Formula, Symmetry, Functional, Result
VBO4, I-4, GGA-PBE, magnetic moment 0.00 μB per atom
lithium hydrogen selenide, P6₃/m, GGA-PBE, formation energy -0.63 eV per atom
LiBaSF, Cmcm, HSE, formation energy -2.61 eV per atom
Fe₂GeN₃, Imm2, r²SCAN, volume 11.2 Å³ per atom